According to PBE+D3, α-quartz SiO₂ has a relative energy E_rel (reference: C2/c structure) of -13.19 meV/atom.